Within r²SCAN, rhombohedral Sc$_4$Ru$_2$RhGa (R$\bar{3}$m) is found to have an electrons per atom (filled shells, Ga 4s) of 1.2, a band centre from the Fermi level (filled shells, Ga 4s) of -6.89 eV, an electrons per atom (filled shells, Ga 4p) of 2.6 and a band centre from the Fermi level (filled shells, Ga 4p) of -2.49 eV.

trigonal SrAl$_2$Si$_2$O$_8$ (P$\bar{3}$c1) was studied in r²SCAN, where its nearest neighbours (Si–O) equals 1.59 Å, its nearest neighbours (Al–O) equals 1.70 Å and its nearest neighbours (Sr–O) equals 2.60 Å.